Computed values

| crystal | symmetry | case | functional | remark | result | experiment |
|---|---|---|---|---|---|---|
| orthorhombic SeO2 | Fdd2 | - | DFT-PBEsol | doubtful | a 7.820 angstrom | - |
| monoclinic GeSi3C6 | Cm | at a pressure of 10 GPa | DFT-r2SCAN | - | a 16.55 angstrom; unit-cell parameter b 2.779 angstrom; length of lattice vector c 4.195 angstrom; mass density 4.064 g/cc; average nearest-neighbor distance ⟨d_NN⟩ 1.695 angstrom; shortest Si–neighbor distance in the first coordination shell 1.813 angstrom | - |
| monoclinic Rb2TiBr4I2 | C2/m | - | DFT-PBEsol | - | a 13.23 angstrom; unit-cell parameter b 7.501 angstrom; length of lattice vector c 7.551 angstrom; mass density 4.263 g/cc; average nearest-neighbor distance ⟨d_NN⟩ 2.805 angstrom; interaxial angle β in the conventional cell 124.5 deg | - |
| Ga3AlP2As2 | R3m | - | DFT-r2SCAN | - | a 3.934 angstrom; length of lattice vector c 38.55 angstrom; mass density 4.319 g/cc; average nearest-neighbor distance ⟨d_NN⟩ 2.392 angstrom | - |
| KBaBO3 | C2/m | - | DFT-HSE06 | - | a 9.833 angstrom; unit-cell parameter b 5.841 angstrom; length of lattice vector c 6.639 angstrom; mass density 4.189 g/cc; average nearest-neighbor distance ⟨d_NN⟩ 1.808 angstrom; interaxial angle β in the conventional cell 102.0 deg | - |
| monoclinic In3GaP2As2 | Cm | - | DFT-r2SCAN | - | a 13.83 angstrom; unit-cell parameter b 4.168 angstrom; length of lattice vector c 7.218 angstrom; mass density 5.070 g/cc; average nearest-neighbor distance ⟨d_NN⟩ 2.486 angstrom; interaxial angle β in the conventional cell 99.88 deg | - |
| LaRh2Zn3 | P6/mmm | +1% uniaxial strain along [1-100] | DFT-r2SCAN | - | a 5.467 angstrom; length of lattice vector c 4.086 angstrom; mass density 8.550 g/cc; average nearest-neighbor distance ⟨d_NN⟩ 2.670 angstrom; shortest Rh–neighbor distance in the first coordination shell 2.578 angstrom; largest Rh–ligand distance in the first coordination shell 2.578 angstrom | - |
| CoAuIn3 | P3m1 | at 9 GPa | DFT-r2SCAN | - | a 4.398 angstrom; length of lattice vector c 5.421 angstrom; mass density 10.97 g/cc; average nearest-neighbor distance ⟨d_NN⟩ 2.637 angstrom; shortest In–neighbor distance in the first coordination shell 2.581 angstrom; largest In–ligand distance in the first coordination shell 2.981 angstrom | - |
| PtO | P42/mmc | - | DFT-r2SCAN | - | a 3.128 angstrom; length of lattice vector c 5.301 angstrom; mass density 13.52 g/cc; average nearest-neighbor distance ⟨d_NN⟩ 2.050 angstrom; average distance d_avg from O to the 4 nearest atoms 2.050 angstrom | a = 3.04, c = 5.34 Å (tetragonal), density 14.1 g/cm³ (tetragonal, 298 K) |
| monoclinic CsKAgSb | P2_1/m | -1.2% biaxial strain parallel to (001) | DFT-HSE06 | - | a 6.520 angstrom; unit-cell parameter b 6.414 angstrom; length of lattice vector c 7.644 angstrom; mass density 4.342 g/cc; average nearest-neighbor distance ⟨d_NN⟩ 3.217 angstrom; shortest Cs–neighbor distance in the first coordination shell 3.814 angstrom | - |
| YVO4 | I41/amd | - | DFT-PBEsol | - | a 7.108 angstrom; length of lattice vector c 6.239 angstrom; mass density 4.295 g/cc; average nearest-neighbor distance ⟨d_NN⟩ 1.804 angstrom; average distance d_avg from Y to the 8 nearest atoms 2.353 angstrom | a = 7.119, c = 6.29 Å (single crystal, 300 K), density 4.22 g/cm³ (298 K) |
| tetragonal YInAl2N4 | I-4 | +1.5% biaxial strain parallel to (001) | DFT-r2SCAN | - | a 4.919 angstrom; length of lattice vector c 8.773 angstrom; mass density 4.908 g/cc; average nearest-neighbor distance ⟨d_NN⟩ 1.984 angstrom; shortest Y–neighbor distance in the first coordination shell 2.256 angstrom; largest Y–ligand distance in the first coordination shell 2.256 angstrom | - |